Zn2PBr, sheet by revPBE+SOC (remark: doubtful) → electron affinity (EA) 3.73 eV